| compound | space group | case | theory | remark | conduction-band effective mass [m₀] | expt. |
|---|---|---|---|---|---|---|
| InLaRb2O4 | #10 | - | WC | - | 0.31 | - |
| PbNa2Ge2Te4 | #12 | - | r²SCAN | - | 0.21 | - |
| GaAsO3 | #160 | - | GGA-PBEsol | - | 0.36 | - |
| Cs2Cu2ZrTe4 | P1 | - | r²SCAN | doubtful | 1.52 | - |
| LaLuV2O8 | I-4m2 | -2.4% biaxial strain in the (100) plane, other dimensions held | r²SCAN | - | 1.18 | - |
| Al8GaInAs4P6 | #6 | (001) in-plane biaxial strain of +0.75% | GLLB-SC | doubtful | 0.35 | - |
| SnTiPt2Se8 | P2/m | - | HSE06 | - | 0.35 | - |
| HgZnMg2SSe3 | #6 | - | r²SCAN | - | 0.14 | - |
| MoGaF6 | Fm-3m | - | r²SCAN | - | 0.64 | - |
| SrCs2ClI3 | #71 | - | BEEF-vdW | - | 0.38 | - |
| Mg2HgSeTe2 | #21 | - | HSE06 | - | 0.11 | - |
| NbSeSH | #160 | uniaxial strain ∥ [11-20]: -4.5%, transverse dimensions constant | r2SCAN+D3(BJ) | doubtful | 0.62 | - |
| C8H7ClO2Ru | #2 | (001) in-plane biaxial strain of +2% | HSE06+D3(BJ) | - | 3.01 | - |
| RhBa3C3N3 | #176 | -0.8% strain applied along the [11-20] axis | r²SCAN | - | 0.72 | - |
| SiO2 | #182 | -3% strain applied along the [1-100] axis | r²SCAN | doubtful: the cell's symmetry or starting geometry may have kept it from a lower structure | 0.56 | SiO2 (amorphous): electron mass 0.5 m_e (film, tunnelling effective mass, thermally grown thin oxide, Fowler-Nordheim tunnelling) |
| vacancy-ordered double perovskite Rb2SeBr6 | - | - | LAK | - | 0.41 | - |